Simulation summary

At the r²SCAN level, Pd$_{3}$Cu$_{2}$Al (Cmmm, #65) shows an average partial charge on palladium by Bader partitioning of -0.78 e, an average partial charge on copper by Bader partitioning of 0.20 e and an average partial charge on aluminum by Bader partitioning of 1.95 e.